Calculated properties

An In atom (bonded to 4 O at 2.05 to 2.15 Å) in amorphous phase of In-Ga-Zn-O with 3:1:2 cation stoichiometry (undefected host, quenched structure no. 1) was studied in HSE06 on r²SCAN geometries (remark: such values missed their lab check, which had only other elements; a learned potential made the glass; the sign means little, as η is near 1), where its quadrupole coupling C_Q of ¹¹⁵In equals 282 MHz.

Within r2SCAN, an O atom (bonded to 3 Ga at 1.83 to 2.08 Å) in amorphous In-Ga-Zn oxide (In:Ga:Zn = 1:2:1) (defect-free, quenched sample 2) (remark: such values missed their lab check; a learned potential made the glass) is found to have a quadrupole coupling C_Q of ¹⁷O of 5.52 MHz and a field-gradient asymmetry η of 0.21.

an isolated pair of neutral F and Tc atoms (lowest electronic state found, relative to the separate atoms) was studied in scalar-relativistic CCSD(T) (remark: not checked against measurements), where its interaction energy (0.3 Å apart) equals 2989.6 eV, its interaction energy (0.35 Å apart) equals 2033.0 eV, its interaction energy (0.4 Å apart) equals 1439.3 eV, its interaction energy (0.45 Å apart) equals 1051.3 eV, its interaction energy (0.5 Å apart) equals 779.6 eV and its interaction energy (0.6 Å apart) equals 424.2 eV.

the gas-phase reaction SeH(OH) → SeH + OH was studied in ωB97M(2)//PBE0-D3(BJ) (remark: not checked against measurements), where its bond dissociation enthalpy at 298 K equals 261.6 kJ/mol.

The band of the rock of CH3 bonded to C (mixed with the rock of CH3 bonded to N; rock of CH2 bonded to C and N; the highest in wavenumber of 4 such; one mode per cell) at the reacting site after the step Hf(NEtMe)4 → Hf(NEtMe)3* + NEtMe* on p(2×2) buckled-dimer reconstruction of clean Si(100) (1.2 nm² surface cell) was studied in PBEsol (remark: the product may have lower forms), where its harmonic wavenumber equals 1202 cm-1.

AlH2Cp adsorbed on Al/Co-terminated CoAl(110) was studied in RPBE//rev-vdW-DF2 (remark: the same calculation in rev-vdW-DF2 missed its lab check), where its formation energy (against AlH2Cp(g)) equals -2.29 eV and its formation energy (against Al(s), CH4(g) and H2(g)) equals 4.87 eV.

The reaction OH* + benzotriazole → C6H4N3* + H2O on amorphous HfO₂ surface bearing 6.7 OH groups per nm² (surface cell area 1.19 nm²) was studied in r²SCAN+rVV10 (remark: not checked against measurements; one patch of a glass that a learned potential made), where its reaction energy (from the separated reactants to the separated products, with the surface annealed) equals -0.14 eV.

Within ωB97M-V//r²SCAN+rVV10, the reaction N-H* + LaCp3 → N-La(C5H5)2* + CpH (LaCp3 = tris(cyclopentadienyl)lanthanum) on amorphous Si3N4 with 4.3 NH2 and 4.3 NH per nm² (1.16 nm² cell) (remark: not checked against measurements; its edge-sharing tetrahedra may be unusually reactive; one patch of a glass that a learned potential made; the slab has a lower form) is found to have a reaction energy (from the separated reactants to the adsorbed products) of -0.98 eV, a reaction energy (from the separated reactants to the separated products) of -0.34 eV and a desorption energy of the gaseous product of 0.64 eV.

Within r²SCAN+rVV10//rev-vdW-DF2, the surface reaction SiCl₃N(CH₃)₂(a) → N(CH₃)₂(a) + SiCl₃(a) over Si-terminated IrSi(011) (axes b < a < c) (remark: the same calculation in rev-vdW-DF2 missed its lab check; only an estimate, as no saddle converged; further bonds break past the saddle) is found to have an activation barrier from the adsorbed reactant of 0.42 eV and an energy of the transition state relative to the gas-phase reactant of -0.88 eV.

A B atom (in B2H6; bonded to 3 H, and to N and Ta of the surface) of reacted B2H6 (rearranged) on clean, distorted cubic TaN(100) surface (θ = 0.65 nm⁻²) was studied in PBEsol ΔSCF on r²SCAN+rVV10 geometries (remark: its lab check passed, but had no case like this; the thin slab distorts; the surface is metastable, as it has a lower form; the slab is probably too thin, so it may be 0.4 eV off; other products may be lower), where its core-level B 1s binding energy (from the Fermi level, calibrated to one measured line) equals 190.80 eV.

In-site Y at the (111) ISF in cubic InP (indium monophosphide) in F4̄3m, cubic (q = 0, with respect to the same defect in the bulk) was studied in r²SCAN (VASP) (remark: not checked against measurements), where its site energy (0.4 Å from the fault's middle towards the cation face, in hexagonal stacking) equals -0.096 eV, its site energy (3.0 Å from the fault's middle towards the anion face, in hexagonal stacking) equals -0.051 eV, its site energy (3.9 Å from the fault's middle towards the cation face, in cubic stacking) equals -0.053 eV and its site energy (10.7 Å from the fault's middle towards the cation face, in cubic stacking) equals 0.000 eV.

Within optB88-vdW//r²SCAN+rVV10, the reaction HfCl4 → HfCl3* + Cl* at a full inhibitor layer of pyridine (bound by pyridine → pyridine*; 2.5 per nm²) on Ru (0001), bare (surface cell area 1.57 nm²) (remark: not checked against measurements; the inhibitors move aside, over an unknown barrier) is found to have a transition-state energy (relative to the separated reactants) of -0.84 eV, an activation barrier (from the adsorbed state) of 0.27 eV, a shift of the transition-state energy by the inhibitor (inhibited less uninhibited surface, each at its best site) of 1.40 eV and a reaction energy (from the separated reactants to the adsorbed products) of -1.91 eV.

the cyclic adsorbate cyclo[CH₂CH₂CH₂CH₂CH₂] on a Rh(111) slab was studied in RPBE//rev-vdW-DF2 (remark: the same calculation in rev-vdW-DF2 missed its lab check), where its adsorption energy (negative if bound) equals 0.34 eV and its formation energy (against CH4(g) and H2(g)) equals 4.44 eV.

A Ga atom (bonded to 5 O; 3.14 Å from the defect) at interstitial H (charge -1; as H on metal; nearest metals Ga at 1.5 Å, Ga at 2.7 Å, Ga at 2.9 Å, Ga at 3.1 Å and Ga at 3.4 Å) in glassy Ga₂O₃ was studied in r2SCAN (remark: not checked against measurements; a learned potential made the glass; usually not the lowest form at this charge; without the cell's charged background, about 0.2 eV higher per unit of positive charge; with the core hole its sign may differ), where its initial-state Ga 1s binding-energy shift (relative to its element's mean in the defect-free film) equals -0.18 eV and its initial-state Ga 1s binding-energy shift (relative to the same atom without the defect) equals -0.01 eV.

Within HSE06, an O vacancy near the amorphous-Al₂O₃/bixbyite-In₂O₃(001) interface (2.4 Å into the bixbyite In2O3 from interface 1, at a site bonded to 4 In) (remark: one site in one model) is found to have a net spin moment (charge state 0) of 0.00 μB and a shortest distance across the vacancy, In-In (charge state 0) of 3.19 Å.

Within r2SCAN, Va_Ir in cubic IrAl in Pm3̄m, cubic (remark: not checked against measurements) is found to have a migration volume of 4.0 Å³, a Vineyard attempt frequency of 28 THz and a magnitude of the saddle's imaginary frequency of 2.6 THz.

Within HSE06 on r²SCAN geometries, a Zn atom (bonded to 3 O; to 4 O without the defect; 3.22 Å from the defect) at an O vacancy (charge 0; the missing O was bonded to 1 In, 1 Ga and 1 Zn; nearest metals Zn at 1.5 Å, Ga at 1.7 Å, In at 2.7 Å, Zn at 3.2 Å and Zn at 3.4 Å) in amorphous In-Ga-Zn oxide (In:Ga:Zn = 5:1:6) (remark: such values missed their lab check; a learned potential made the glass; it may ionize in a larger cell) is found to have a quadrupole coupling C_Q of ⁶⁷Zn of 50.5 MHz.

Within PBEsol ΔSCF on HSE06 geometries, a Hf atom (bonded to 6 O at 2.03 to 2.20 Å; 1.7 Å into the amorphous HfO2 from the interface) in a stack of HfO₂-covered, indium-terminated InAs(001) (remark: atoms' shifts narrowly missed their lab check; one small model of the interface; the frozen core made Hf's shifts 21% too large in test molecules) is found to have a core-level Hf 4f binding-energy shift (relative to the mean line inside the amorphous HfO2) of -0.17 eV, an initial-state part of the Hf 4f shift (relative to the mean line inside the amorphous HfO2) of -0.08 eV and a final-state (screening) part of the Hf 4f shift (relative to the mean line inside the amorphous HfO2) of -0.09 eV.

the gas-phase dissociation Ru(acac) → Ru + acac (acac: acetylacetonato) was studied in r²SCAN-D4//ωB97X-D3(BJ) (remark: not checked against measurements; a ground state's spin is unsure; an atom's spin-orbit lowering may be too small), where its bond dissociation energy at 0 K equals 3.41 eV.

Within HSE06 ΔSCF on r²SCAN+rVV10 geometries, a Cl atom (in Cl3Ti; bonded to Ti; accepting an H bond from O; Cl-Ti 2.27 Å; one of 2 alike) of the adsorbed product of the step O-H* + TiCl4 → O-TiCl3* + HCl on hydroxylated α-Al₂O₃(0001) slab carrying 15.3 bridging OH groups per square nanometer of surface (θ = 0.73 nm⁻²) (remark: its lab check passed, but had no case like this; the product may have lower forms) is found to have a core-level Cl 2p3/2 binding energy (from the vacuum level of the adsorbate-free surface, calibrated to one measured line) of 202.64 eV.

Gold hopping between interstitial positions in diamond-cubic germanium in Fd3̄m, cubic (path: the lowest for long-range travel, charge +1) was studied in r2SCAN (remark: an unconfirmed saddle; this method missed its lab check), where its migration barrier at a hydrostatic volume change of -1.5% equals 0.251 eV, its migration barrier at a hydrostatic volume change of +1.5% equals 0.288 eV, its migration barrier at -2% biaxial strain in the (001) plane in the most favourable orientation equals 0.223 eV, its migration barrier at +2% biaxial strain in the (001) plane in the most favourable orientation equals 0.285 eV, its migration barrier at -1% strain under uniaxial stress along [110] in the most favourable orientation equals 0.261 eV and its migration barrier at +1% strain under uniaxial stress along [110] in the most favourable orientation equals 0.275 eV.

Within scalar-relativistic r²SCAN, a neutral Tc atom interacting with a neutral Rh atom in vacuum (lowest state identified, spin-unrestricted SCF) (remark: spin-contaminated, so the true ground state's may differ) is found to have a net number of unpaired spins (0.45 Å apart) of 2, a net number of unpaired spins (0.7 Å apart) of 4, a net number of unpaired spins (1.4 Å apart) of 0.00, a net number of unpaired spins (1.5 Å apart) of 0.00, a net number of unpaired spins (1.6 Å apart) of 0.00 and a net number of unpaired spins (2 Å apart) of 4.

CHNH/Mo(110) was studied in r²SCAN+rVV10//rev-vdW-DF2 (remark: the same calculation in rev-vdW-DF2 missed its lab check), where its formation energy (against CH4(g), NH3(g) and H2(g)) equals -0.15 eV.

acetic acid adsorbed on a free monolayer of MoS2 (molecular adsorption, coverage 0.72 nm⁻²) was studied in RPA@PBEsol//r²SCAN+rVV10 (remark: not checked against measurements), where its adsorption energy (negative if bound) equals -0.24 eV.

An In atom (bonded to 4 O; to 5 O without the defect; 2.98 Å from the defect) at an O vacancy (charge 0; the missing O was bonded to 2 In, 1 Ga and 1 Zn; nearest metals Zn at 1.7 Å, Ga at 1.7 Å, In at 2.6 Å, In at 3.0 Å and In at 3.7 Å) in amorphous phase of In-Ga-Zn-O with 3:2:1 cation stoichiometry was studied in HSE06 on r²SCAN geometries (remark: such values missed their lab check, which had only other elements; a learned potential made the glass), where its quadrupole coupling C_Q of ¹¹⁵In equals -237 MHz.

Within RPBE on rescaled r²SCAN geometries, a freestanding (110) thin film (t = 0.41 nm) of cubic Ir (iridium) in Fm3̄m, cubic (3 monolayers, 300 K, transport along [11̄0]) (remark: not checked against measurements) is found to have a ballistic conductance per width (Fermi level shifted by -0.2 eV) of 8.31 G₀/nm, a ballistic conductance per width (Fermi level shifted by -0.1 eV) of 7.54 G₀/nm, a ballistic conductance per width (Fermi level shifted by +0.1 eV) of 12.0 G₀/nm and a ballistic conductance per width (Fermi level shifted by +0.2 eV) of 12.0 G₀/nm.

The reaction OH* + AcOH → OAc* + H2O (AcOH = acetic acid) on SiOCH model surface of methylated a-SiO₂ (2.8 Si-CH₃/nm², 1.4 OH/nm²) (surface cell area 1.45 nm²) was studied in r²SCAN+rVV10 (remark: this method missed its lab check on barriers; a lower, reacted state exists; one patch of a glass that a learned potential made; the slab may have a lower form), where its activation barrier (from the adsorbed state) equals 0.83 eV.

Within LAK on r²SCAN geometries, a Ga atom (bonded to 4 O; 3.60 Å from the defect) at interstitial H (charge +1; as a hydroxyl; nearest metals Ga at 2.3 Å, Zn at 2.5 Å, Zn at 2.7 Å, In at 2.8 Å and In at 3.5 Å) in amorphous InGaZnO₄ quenched at 270 K/ps (remark: such values missed their lab check; a learned potential made the glass; includes a lasting rearrangement of the glass) is found to have a quadrupole coupling C_Q of ⁷¹Ga of 8.4 MHz.

Within RPBE on r²SCAN+rVV10 geometries, single Fe atom on freestanding 1H-MoSe₂ monolayer with two adjacent Se column vacancies (four Se atoms missing) (remark: the same calculation in r2SCAN+rVV10 missed its lab check) is found to have a binding energy (at its deepest site, against the free atom, positive if bound) of 3.62 eV, an energy relative to the free atom (at the transition state for passing through) of -3.15 eV, an energy relative to an adatom on the pristine sheet (at its deepest site) of -2.45 eV and an energy relative to an adatom on the pristine sheet (at the transition state for passing through) of -1.98 eV.

orthorhombic YPd in Cmcm, orthorhombic was studied in PBEsol + Boltzmann transport (remark: the same calculation in r2SCAN missed its lab check), where its phonon-limited resistivity at 373 K (along a) equals 18.2 μΩ cm, its phonon-limited resistivity at 373 K (along b) equals 31.1 μΩ cm, its phonon-limited resistivity at 373 K (along c) equals 13.0 μΩ cm and its phonon-limited resistivity at 373 K (averaged over directions) equals 18.3 μΩ cm.

wurtzite GaN with Sc on 20.8% of the cation sites (stress-free, one quasi-random Ga38Sc10N48 cell) was studied in r²SCAN+rVV10, where its mean Bader charge of Ga equals 1.65 e, its mean Bader charge of Sc equals 1.90 e and its mean Bader charge of N equals -1.70 e.

Within LDA on r²SCAN geometries, the I3 (T2) stacking fault on (0001) in Re in P63/mmc (remark: not checked against measurements) is found to have a fault energy of 61.7 mJ/m².